According to PET-OMAD-S (machine-learned potential), Al3Pb (Pm-3m) (remark: doubtful: the cell and its end members may not have kept one structure) has an enthalpy of mixing ΔH_mix with respect to pure Fm-3m lead and Fm-3m aluminum of 278.1 meV atom⁻¹.

At the rSCAN level, AlPb (No. 123) (remark: doubtful: the cell and its end members may not have kept one structure) shows an enthalpy of mixing ΔH_mix with respect to pure Fm-3m lead and Fm-3m aluminum of 347.0 meV atom⁻¹.